[scalar-relativistic r2SCAN] single gas-phase pair of neutral He and La atoms, lowest electronic state found, the interaction energy over the bare nuclei's repulsion (remark: not checked against measurements; r2SCAN's free La atom has a configuration that isn't the lowest in CCSD(T)): screening function (3.25 Å apart) = 0.000110
[scalar-relativistic r2SCAN] an isolated pair of neutral Al and Se atoms, lowest electronic state found, the interaction energy over the bare nuclei's repulsion (remark: not checked against measurements): screening function (0.2 Å apart) = 0.265, screening function (0.25 Å apart) = 0.207, screening function (0.3 Å apart) = 0.162, screening function (0.35 Å apart) = 0.128, screening function (0.4 Å apart) = 0.103, screening function (0.45 Å apart) = 0.0847
[scalar-relativistic r2SCAN] an isolated pair of neutral In and Sn atoms, lowest electronic state found, the interaction energy over the bare nuclei's repulsion (remark: not checked against measurements): screening function (0.35 Å apart) = 0.0910, screening function (0.4 Å apart) = 0.0722, screening function (0.45 Å apart) = 0.0590, screening function (0.5 Å apart) = 0.0489, screening function (0.6 Å apart) = 0.0334, screening function (0.7 Å apart) = 0.0225
[scalar-relativistic r2SCAN] single gas-phase pair of neutral Zr and Au atoms, lowest electronic state found, the interaction energy over the bare nuclei's repulsion (remark: not checked against measurements; r2SCAN's free Zr atom has a configuration that isn't the lowest in CCSD(T)): screening function (1.8 Å apart) = 0.000183, screening function (2 Å apart) = -6.85e-06, screening function (2.2 Å apart) = -0.000108
[scalar-relativistic r2SCAN] an isolated pair of neutral B and Au atoms, lowest electronic state found, the interaction energy over the bare nuclei's repulsion (remark: not checked against measurements): screening function (0.5 Å apart) = 0.0556, screening function (0.6 Å apart) = 0.0381, screening function (0.7 Å apart) = 0.0260, screening function (0.8 Å apart) = 0.0173, screening function (0.9 Å apart) = 0.0113, screening function (1 Å apart) = 0.00735
[scalar-relativistic r2SCAN] an isolated pair of neutral Sb and Os atoms, lowest electronic state found, the interaction energy over the bare nuclei's repulsion (remark: not checked against measurements; lacks spin-orbit coupling, which matters here): screening function (1.8 Å apart) = 0.000181, screening function (2 Å apart) = -1.6e-05, screening function (2.2 Å apart) = -9.69e-05
[scalar-relativistic r2SCAN] single gas-phase pair of neutral Zn and Mo atoms, lowest electronic state found, the interaction energy over the bare nuclei's repulsion (remark: not checked against measurements): screening function (2.2 Å apart) = 5.78e-05, screening function (2.4 Å apart) = -2.26e-05, screening function (2.6 Å apart) = -5.79e-05
[scalar-relativistic r2SCAN] single gas-phase pair of neutral N and Ti atoms, lowest electronic state found, the interaction energy over the bare nuclei's repulsion (remark: not checked against measurements; r2SCAN's free Ti atom has a configuration that isn't the lowest in CCSD(T)): screening function (1.3 Å apart) = -0.00137, screening function (1.4 Å apart) = -0.00259